{"formula": "triclinic CuAg₃Si₂Se₆", "sg": "P1", "case": "at 1 GPa", "xc": "PET-MAD-S 1.6 (machine-learned potential)", "remark": "without LO-TO splitting", "highest zone-center phonon [cm-1]": 461}
{"formula": "cubic NbRu₂Al", "sg": "Fm-3m", "case": "+1.5% biaxial strain in the (001) plane, other dimensions held", "xc": "rev-vdW-DF2", "remark": "without LO-TO splitting", "highest zone-center phonon [cm-1]": 290}
{"formula": "monoclinic InGeS₃", "sg": "C2/m", "case": "-2% biaxial strain in the (001) plane", "xc": "rVV10", "remark": "without LO-TO splitting", "highest zone-center phonon [cm-1]": 408}
{"formula": "1T-platinum diselenide", "sg": "P-3m1", "case": "+0.5% uniaxial strain along [11-20]", "xc": "vdW-DF2", "remark": "without LO-TO splitting", "highest zone-center phonon [cm-1]": 197}
{"formula": "trigonal ZrTi₂Pt₃Si₃", "sg": "P3m1", "case": "+2% biaxial strain in the (0001) plane, other dimensions held", "xc": "PBEsol", "remark": "without LO-TO splitting", "highest zone-center phonon [cm-1]": 320}
{"formula": "TeSe2", "sg": "C2", "xc": "PET-MAD-S 1.6+D3(BJ) (machine-learned potential)", "remark": "doubtful: it relaxed to a cell whose proportions differ from the given one's by over 8%; without LO-TO splitting", "highest zone-center phonon [cm-1]": 211}
{"formula": "rhombohedral ScBN₂", "sg": "R3m", "xc": "MACE-MPA-0 (machine-learned potential)", "remark": "without LO-TO splitting", "highest zone-center phonon [cm-1]": 1025}
{"formula": "orthorhombic KCuS", "sg": "Pnma", "xc": "r2SCAN", "remark": "without LO-TO splitting", "highest zone-center phonon [cm-1]": 421}